First-principles data

face-centered cubic Pb by linear response in LDA → Stoner factor (maximum value) 0.23